Q: What does r2SCAN+rVV10 give for the etch step (*O)2Si(OH)2 + HF(g) + HF(g) → (*O)2SiF(OH) + HF(g) + H2O(g) (HF replacing OH, with a second HF as the proton's relay) on α-quartz SiO2(0001) with 9.7 geminal silanols per nm² (1.44 nm² cell) (remark: this method missed its lab check on barriers)?
A: The reaction barrier with respect to the adsorbed reactant is 0.66 eV, the energy of the transition state relative to the isolated reactants is -0.38 eV, the reverse activation energy from the adsorbed products is 0.96 eV and the effective barrier including desorption, defined as the largest rise from any state to a later state is 1.22 eV.

Q: What does HSE06-D3(BJ)//r2SCAN+rVV10 give for the etch step (*N)2Si(OH)2 + H2O(g) → (*N)Si(OH)3 + *NH (H2O breaking the Si-N back bond; once the site has reacted with 1 H2O; the site also has a dative bond to *NH2) on (0001) surface of β-Si₃N₄ with 6.0 NH₂ nm⁻² and 6.0 NH nm⁻² (1.50 nm² cell) (remark: r2SCAN+rVV10 missed its lab check on barriers; a higher saddle may lie on the way; a lower path may exist)?
A: The reaction barrier with respect to the adsorbed reactant is 1.27 eV and the energy of the transition state relative to the isolated reactants is 0.71 eV.

Q: What does rev-vdW-DF2//r2SCAN+rVV10 give for the reaction C2H6ClOSi* + H* → C2H7ClOSi at a full inhibitor layer of dichlorodimethylsilane (bound by SiMe2Cl2 + H* → SiC2H6Cl* + HCl; 3.6 per nm²) on amorphous Al₂O₃ with 7.2 OH/nm² (1.11 nm² cell) (remark: r2SCAN+rVV10 missed its lab check on layers' densities and losses; one patch of a glass that a learned potential made; the slab has a lower form)?
A: The ΔE‡ is 0.59 eV, the E_rxn, adsorbed final state is 0.51 eV, the overall reaction energy to the desorbed, non-interacting products is 1.12 eV and the gaseous product desorption energy is 0.61 eV.

Task: estimate the r2SCAN+rVV10 result for the reaction AsH2C(CH3)3(g) → AsHC(CH3)3* + H* (dissociative adsorption) at the two atoms of one dimer (bare Ge and bare Ge) on clean Ge(001)-2×1 (2.56 nm² cell) (remark: this method missed its lab check on barriers).
Answer: activation energy with respect to the adsorbed reactant 0.69 eV, apparent activation energy (TS relative to the separated reactants) -0.60 eV and activation energy of the reverse reaction 1.33 eV

Q: What does HSE06-D3(BJ)//r2SCAN+rVV10 give for the reaction Si-H* + ZrCp(NMe2)3 → Si-Zr(C5H5)(NMe2)2* + HNMe2 (ligand exchange on a hydrogen-ended surface) on Si(100)-(2×1), with one H on each dimer atom (1.18 nm² cell) (remark: not checked against measurements; a lower path may exist)?
A: The activation energy with respect to the adsorbed reactant is 0.52 eV, the apparent activation energy (TS relative to the separated reactants) is -0.30 eV, the reverse activation energy from the adsorbed products is 0.62 eV and the energetic span of the reaction path, desorption included (largest rise from any state to a later one) is 0.52 eV.

Q: What does PBE0-D3(BJ) on r2SCAN+rVV10 geometries give for the reaction Hf-O + H2O → Hf-OH + H-O of one molecule with one Hf-O bond in amorphous phase of HfSiO₄ (at one 2.24 Å bond picked as typical, with the attacked Hf bonded to 6 O, and the leaving O to 1 Si and 2 Hf at angles of 104° and 127° to the bond) (remark: barely checked against measurements; a learned potential made the glass; other bonds change too; probably about 0.2 eV too low, to judge by coupled cluster on molecules; the search is unsure in glasses with a metal; includes the molecule's move from another atom, where it may react more easily; the attacked bond doesn't fully break)?
A: The Ea (from the molecule's lowest state next to the bond) is 1.15 eV.

Task: estimate the HSE06-D3(BJ)//r2SCAN+rVV10 result for the reaction AsH3(g) → AsH2* + H* (dissociative adsorption; AsH2 goes to the Si atom and H to the Ge atom) at the two atoms of one dimer (bare Si and bare Ge) on clean (001) surface of silicon with 2×1 periodicity (2.36 nm² cell) (remark: r2SCAN+rVV10 missed its lab check on barriers).
Answer: activation energy with respect to the adsorbed reactant 0.82 eV, apparent activation energy (TS relative to the separated reactants) -0.43 eV and activation energy of the reverse reaction 1.75 eV

Q: What does optB88-vdW//r2SCAN+rVV10 give for the reaction O-H* + Ru(C6H6)(chd) → O-Ru(C6H6)(chd·H)* (Ru(C6H6)(chd) = (benzene)(1,3-cyclohexadiene)ruthenium) on amorphous HfO₂ with 6.7 OH/nm² (1.19 nm² cell) (remark: r2SCAN+rVV10 missed its lab check on barriers; a lower path may exist; one patch of a glass that a learned potential made)?
A: The energy barrier with respect to the adsorbed state is 1.14 eV and the apparent barrier (transition state vs. separated reactants) is -0.20 eV.